Simulation summary

At the r²SCAN level, Sr3CaMg4 [P4/mmm] shows a reflectivity at 450 nm of 59 %, a reflectivity at 550 nm of 61 %, a reflectivity at 633 nm of 55 % and a reflectivity at 650 nm of 54 %.
At the r²SCAN level, CaRhGa4 [Pmma] shows a reflectivity at 450 nm of 63 %, a reflectivity at 550 nm of 61 %, a reflectivity at 633 nm of 60 % and a reflectivity at 650 nm of 60 %.
At the r²SCAN level, La2IrPd3Si4 [P-4m2] shows a reflectivity at 450 nm of 46 %, a reflectivity at 550 nm of 46 %, a reflectivity at 633 nm of 51 % and a reflectivity at 650 nm of 51 %.
At the r²SCAN level, Zr6C2O3N [C2/m] shows a reflectivity at 450 nm of 61 %, a reflectivity at 550 nm of 69 %, a reflectivity at 633 nm of 72 % and a reflectivity at 650 nm of 73 %.
At the r²SCAN level, Ca3Ag8Au [R3m] shows a reflectivity at 450 nm of 60 %, a reflectivity at 550 nm of 73 %, a reflectivity at 633 nm of 77 % and a reflectivity at 650 nm of 78 %.
At the r²SCAN level, Sc3Cu2Ag [P4/mmm] shows a reflectivity at 450 nm of 32 %, a reflectivity at 550 nm of 38 %, a reflectivity at 633 nm of 47 % and a reflectivity at 650 nm of 49 %.
According to r²SCAN, Sc8GeAs3Te4 [R-3m] has a reflectivity at 450 nm of 35 %, a reflectivity at 550 nm of 35 %, a reflectivity at 633 nm of 37 % and a reflectivity at 650 nm of 38 %.
According to r²SCAN, NdAuSb [P63/mmc] has a reflectivity at 450 nm of 47 %, a reflectivity at 550 nm of 55 %, a reflectivity at 633 nm of 51 % and a reflectivity at 650 nm of 51 %.
According to r²SCAN, filled skutterudite PrRu4As12 has a reflectivity at 450 nm of 48 %, a reflectivity at 550 nm of 47 %, a reflectivity at 633 nm of 47 % and a reflectivity at 650 nm of 47 %.
At the r²SCAN level, YCoNiGe2 [I-4m2] shows a reflectivity at 450 nm of 40 %, a reflectivity at 550 nm of 38 %, a reflectivity at 633 nm of 47 % and a reflectivity at 650 nm of 48 %.
At the r²SCAN level, Zr2Ti2GeSi [P4mm] shows a reflectivity at 450 nm of 49 %, a reflectivity at 550 nm of 50 %, a reflectivity at 633 nm of 51 % and a reflectivity at 650 nm of 51 %.
At the r²SCAN level, Ti2Ni [I4/mcm] shows a reflectivity at 450 nm of 51 %, a reflectivity at 550 nm of 54 %, a reflectivity at 633 nm of 56 % and a reflectivity at 650 nm of 56 %.
At the r²SCAN level, Zr8C3N4 [C2/m] shows a reflectivity at 450 nm of 38 %, a reflectivity at 550 nm of 53 %, a reflectivity at 633 nm of 53 % and a reflectivity at 650 nm of 54 %.
According to r²SCAN, LaY2Mg3RhIr2 [Amm2] has a reflectivity at 450 nm of 55 %, a reflectivity at 550 nm of 54 %, a reflectivity at 633 nm of 53 % and a reflectivity at 650 nm of 54 %.
At the r²SCAN level, NbPdSi [Pnma] shows a reflectivity at 450 nm of 50 %, a reflectivity at 550 nm of 53 %, a reflectivity at 633 nm of 52 % and a reflectivity at 650 nm of 53 %.
According to r²SCAN, LaMg6Sn2 [P4/mmm] has a reflectivity at 450 nm of 68 %, a reflectivity at 550 nm of 68 %, a reflectivity at 633 nm of 69 % and a reflectivity at 650 nm of 69 %.
According to r²SCAN, fluorite-type PtAl2 [Fm-3m] has a reflectivity at 450 nm of 59 %, a reflectivity at 550 nm of 84 %, a reflectivity at 633 nm of 88 % and a reflectivity at 650 nm of 88 %.
According to r²SCAN, Mg14SiBi [P-6m2] has a reflectivity at 450 nm of 83 %, a reflectivity at 550 nm of 84 %, a reflectivity at 633 nm of 82 % and a reflectivity at 650 nm of 82 %.
At the r²SCAN level, Y3Cu4In7 [C2/m] shows a reflectivity at 450 nm of 51 %, a reflectivity at 550 nm of 54 %, a reflectivity at 633 nm of 59 % and a reflectivity at 650 nm of 60 %.
According to r²SCAN+U, Sr2LaFe2O7 [I4/mmm] has a reflectivity at 450 nm of 17 %, a reflectivity at 550 nm of 13 %, a reflectivity at 633 nm of 10 % and a reflectivity at 650 nm of 8 %.
At the r²SCAN+rVV10 level, SnBi [P4/nmm] shows a reflectivity at 450 nm of 67 %, a reflectivity at 550 nm of 62 %, a reflectivity at 633 nm of 65 % and a reflectivity at 650 nm of 66 %.
At the r²SCAN level, Ce4PaO10 [I4/mmm] shows a reflectivity at 450 nm of 27 %, a reflectivity at 550 nm of 21 %, a reflectivity at 633 nm of 19 % and a reflectivity at 650 nm of 19 %.
According to r²SCAN, VNi3Ga2 [P4/mmm] has a reflectivity at 450 nm of 47 %, a reflectivity at 550 nm of 49 %, a reflectivity at 633 nm of 49 % and a reflectivity at 650 nm of 50 %.
According to r²SCAN+rVV10, Sr2Pt4Bi3Sb [P-4m2] has a reflectivity at 450 nm of 38 %, a reflectivity at 550 nm of 51 %, a reflectivity at 633 nm of 54 % and a reflectivity at 650 nm of 54 %.